Simulation summary

According to r²SCAN+U, K3MnO4 (I-42m) has a mean atoms-in-molecules (AIM) basin volume for K of 20.7 Å^3, a mean atoms-in-molecules (AIM) basin volume for Mn of 7.9 Å^3 and a mean atoms-in-molecules (AIM) basin volume for O of 19.0 Å^3.
At the r²SCAN+rVV10 level, C10H14Cu2N4O8 (P-1) shows an electron effective mass m* of 37.00 m0.
At the r²SCAN+rVV10 shifted to the HSE06 gap level, CsCaBi (No. 129) shows a computed offset of the absorption onset above the band gap of 0.20 eV, a direct absorption edge (α = 10 μm⁻¹) of 2.30 eV, a direct optical absorption coefficient α at λ = 589 nm of 3.5 per μm and a photovoltaic efficiency limit of a 0.5 μm film from direct optical transitions of 22.2 %.
According to r²SCAN, BaGe2 (barium digermanide) (No. 62) has a shear modulus G of 19.2 GPa, a Young's modulus E of 48.0 GPa, a Poisson's coefficient ν of 0.25, a ρ_calc of 5.10 g/cm^3, a bulk modulus −V(∂P/∂V) of 31.5 GPa and a universal anisotropy of 0.30. Experiment gives it a density of 5.14 g/cm³ (orthorhombic BaSi2 type).
At the r²SCAN+U+rVV10 level, CoZrBr6 (No. 15) shows a cell volume per atom of 29.0 Å^3/atom.
At the r²SCAN+U+rVV10 level, Cs2TiBr4 (I4/mmm) shows an E_f of -1.82 eV/atom.
At the r²SCAN level, PtGe13Si17P (No. 1) shows a mean atoms-in-molecules (AIM) basin volume for Pt of 28.2 Å^3, a mean atoms-in-molecules (AIM) basin volume for Ge of 22.4 Å^3, a mean atoms-in-molecules (AIM) basin volume for Si of 19.4 Å^3 and a mean atoms-in-molecules (AIM) basin volume for P of 22.6 Å^3.
According to r²SCAN, KPuN2 (No. 166) has a net spin moment of 0.75 μB per atom.
According to r²SCAN+rVV10, Ba2MnTeSe2 (No. 62) has a tellurium 5p occupation number per atom of 5.2, a tellurium 5p band centre (filled states only, valence band top at zero) of -1.90 eV, a selenium 4p occupation number per atom of 5.3 and a selenium 4p band centre (filled states only, valence band top at zero) of -1.91 eV.
At the r²SCAN+rVV10 level, C13H15Cl2NO (No. 4) shows an average partial charge on carbon by Bader partitioning of 0.14 e, an average partial charge on hydrogen by Bader partitioning of 0.08 e, an average partial charge on oxygen by Bader partitioning of -1.26 e, an average partial charge on nitrogen by Bader partitioning of -1.30 e and an average partial charge on chlorine by Bader partitioning of -0.22 e.
At the r²SCAN level, BaPbSi2O6 (No. 63) shows a barium 5p occupation number per atom of 5.9, a barium 5p band centre (filled states only, valence band top at zero) of -10.31 eV, a lead 6s occupation number per atom of 1.7, a lead 6s band centre (filled states only, valence band top at zero) of -5.05 eV, a lead 6p occupation number per atom of 1.0 and a lead 6p band centre (filled states only, valence band top at zero) of -2.48 eV.
At the r²SCAN level, PdAs4 (P21/c) shows a 450 nm reflectance of 44 %, a 550 nm reflectance of 43 %, a 633 nm reflectance of 42 % and a 650 nm reflectance of 42 %.
According to r²SCAN shifted to the HSE06 gap, Sr2AlO3Cl (No. 129) has a long-wavelength refractive index of 1.79, an ε_inf of 3.21, a real part of the complex refractive index at 589 nm of 1.81, a long-wavelength Δn of 0.016, a Δn(589 nm) of 0.018 and an Abbe number (νd) of 55.
According to r²SCAN, Ti2Pd9Sb (No. 123) has a 11 component of the elastic stiffness tensor in Voigt notation of 262 GPa, a 12 component of the elastic stiffness tensor in Voigt notation of 147 GPa, a 13 component of the elastic stiffness tensor in Voigt notation of 141 GPa, a 33 component of the elastic stiffness tensor in Voigt notation of 251 GPa, a 44 component of the elastic stiffness tensor in Voigt notation of 79.4 GPa and a 66 component of the elastic stiffness tensor in Voigt notation of 99.2 GPa.
According to r²SCAN, LaCoCuAl5 (Imm2) has a minimum cobalt–aluminum bond distance d_min of 2.26 Å, a minimum copper–aluminum bond distance d_min of 2.35 Å and a minimum lanthanum–copper bond distance d_min of 3.22 Å.
At the r²SCAN+U level, Ca2MnV2O8·2H2O (No. 2) shows an electron effective mass m* of 5.20 m0.
At the HSE level, Rb2CaSe2 (No. 72) shows a computed minimum vertical gap between the valence and conduction bands of 3.48 eV and a computed SOC-corrected band gap of 3.08 eV.
At the r²SCAN+U level, FeTiIrO6 (No. 163) shows a plasma frequency ωp of 0.98 eV, an rms electron group velocity at EF of 1.14 ×10⁵ m/s, an interconnect figure of merit ρλ of 64.5 ×10⁻¹⁶ Ω m², a minimum plasma frequency of 0.88 eV, a highest plasma frequency ωp in any direction of 1.03 eV and a resistivity–mean free path product along the best axis of 62.4 ×10⁻¹⁶ Ω m².
According to r²SCAN+rVV10, C18H20Cu2I2N2O4S2 (No. 2) has a shear modulus G of 8.8 GPa, a Young's modulus E of 22.6 GPa, a Poisson's coefficient ν of 0.29, a ρ_calc of 2.40 g/cm^3, a bulk modulus −V(∂P/∂V) of 15.6 GPa and a universal anisotropy of 3.3.
At the r²SCAN level, Ti2NbMo (No. 216) shows an average partial charge on titanium by Bader partitioning of 0.88 e, an average partial charge on niobium by Bader partitioning of -0.18 e and an average partial charge on molybdenum by Bader partitioning of -1.58 e.
At the r²SCAN level, KPuP2S7 (No. 14) shows a site-resolved magnetic moment (Pu) of 4.80 μ_B.
According to r²SCAN+U, SrCeI4 (No. 15) has a 44 component of the elastic stiffness tensor in Voigt notation of 10.6 GPa, a 55 component of the elastic stiffness tensor in Voigt notation of 13.3 GPa, a 66 component of the elastic stiffness tensor in Voigt notation of 6.6 GPa, a 15 component of the elastic stiffness tensor in Voigt notation of 1.6 GPa, a 25 component of the elastic stiffness tensor in Voigt notation of 2.0 GPa and a 35 component of the elastic stiffness tensor in Voigt notation of 0.0 GPa.
At the r²SCAN+rVV10 level, CsCrP2Se6S (No. 5) shows an average partial charge on cesium by Bader partitioning of 0.83 e, an average partial charge on chromium by Bader partitioning of 1.27 e, an average partial charge on phosphorus by Bader partitioning of 0.67 e, an average partial charge on selenium by Bader partitioning of -0.47 e and an average partial charge on sulfur by Bader partitioning of -0.60 e.
According to r²SCAN, CoNi3 (No. 194) has a net magnetization of 1.15 T and a Fermi-level spin polarization of -78 %. As measured, Co0.25Ni0.75 (alloy, Fm-3m) has a saturation moment per atom of 0.89 μB.